First-principles data

According to HSE06 on r2SCAN geometries, an O atom (bonded to 2 Ga and 1 Zn; 2.65 Å from the defect) at interstitial H (charge -1; as a hydroxyl; nearest metals Ga at 2.5 Å, Zn at 2.6 Å, Zn at 2.6 Å, In at 2.6 Å and Zn at 2.7 Å) in amorphous In-Ga-Zn oxide (In:Ga:Zn = 1:1:4) (remark: such values missed their lab check; a learned potential made the glass; it may ionize in a larger cell; metals trap two of the electrons, and in HSE06 such forms are almost never as stable as charge +1) has a ¹⁷O QCC (C_Q) of 5.62 MHz.